Computed values

Formula & Space group & System & Functional & Remark & Result \\
\hline
NbCo2Pt & P4/mmm & neutral Nb-on-Pt antisite, 32-atom cell & BEEF-vdW & - & DOS near E_F (about ±0.4 eV) 0.750 states/eV per atom; degree of spin polarisation around E_F -15.87 %; total spin moment per cell 5 μ_B; maximum local spin moment 0.456 μ_B \\
ScNi6P4 & P-6m2 & neutral P vacancy (6-fold site), 33-atom cell & DFT-r2SCAN & - & DOS near E_F (about ±0.4 eV) 0.508 states/eV per atom \\
NbCr4Ga & F-43m & Si substituting for Ga, 1 in 4 & AM05 & - & DOS near E_F (about ±0.4 eV) 0.618 states/eV per atom \\
Sr2ZnIn2 & C2/m & Ga substituting for Zn, 1 in 6 & DFT-PBEsol & - & DOS near E_F (about ±0.4 eV) 0.641 states/eV per atom \\
L12 Pt3Al & - & Cd incorporated on the Al sublattice, sublattice concentration 1/8 & r2SCAN+SOC & - & DOS near E_F (about ±0.4 eV) 0.611 states/eV per atom \\
Hf4RhCu & P4/mmm & Ag substituting for Cu, 1 in 4 & DFT-r2SCAN & - & DOS near E_F (about ±0.4 eV) 0.616 states/eV per atom \\
TaCr2 & Fd-3m & Pt incorporated on the Ta sublattice, sublattice concentration 1/8 & r2SCAN+SOC & - & DOS near E_F (about ±0.4 eV) 0.897 states/eV per atom \\
cubic Laves phase NbCr2 & - & - & AM05 & - & DOS near E_F (about ±0.4 eV) 1.139 states/eV per atom \\
HgFeC4N4S4 & I-4 & neutral H interstitial, cell size N_atoms = 28 & DFT-r2SCAN & - & DOS near E_F (about ±0.4 eV) 0.128 states/eV per atom; degree of spin polarisation around E_F -99.51 %; total spin moment per cell 9 μ_B; maximum local spin moment 3.764 μ_B \\
2H-NbSe2 & - & - & vdW-DF-cx & - & DOS near E_F (about ±0.4 eV) 0.746 states/eV per atom \\
Co3ZnC & Pm-3m & - & DFT (LDA) & - & DOS near E_F (about ±0.4 eV) 1.062 states/eV per atom; degree of spin polarisation around E_F -24.60 %; maximum local spin moment 0.319 μ_B \\
TaNi9Sb2 & P4/mmm & neutral Ni vacancy (site 1 of 4), 48-atom cell & N12 & - & DOS near E_F (about ±0.4 eV) 0.656 states/eV per atom \\
W3Mo3Pt2 & P-4m2 & neutral Pt vacancy (next to 4 Mo and 8 W), 32-atom cell & DFT-PBEsol & - & DOS near E_F (about ±0.4 eV) 0.858 states/eV per atom \\
HfCoAl2 & P4/mmm & neutral B interstitial, cell size N_atoms = 32 & r2SCAN+rVV10 & - & DOS near E_F (about ±0.4 eV) 0.477 states/eV per atom; maximum local spin moment 0.818 μ_B \\
RuAsO4 & I4_1md & - & DFT-HSE06 & doubtful: the run may have ended in a false, metastable or unconverged electronic or spin state & DOS near E_F (about ±0.4 eV) 0.218 states/eV per atom \\
TiSnS3Se & Imm2 & Te incorporated on the Se sublattice, sublattice concentration 1/6 & HISS & - & DOS near E_F (about ±0.4 eV) 0.027 states/eV per atom \\